r²SCAN+rVV10 predicts that RuO4 adsorbed on a full inhibitor layer of 1-hexyne (bound by BuCCH → C6H9* + ½ H2; 5.6 per nm²), less one molecule per cell, on bare TiN(100) (1.78 nm² cell) (remark: its electronic state is in doubt; the adsorbed precursor is ionized, so this holds only at about one per cell) has a shortest distance from the molecule's O to an inhibitor's H of 2.48 Å, a precursor Ru height relative to the top of the undisturbed layer (highest heavy atom) of 0.2 Å and a q$_{Bader}$ of the adsorbed molecule of -0.52 e.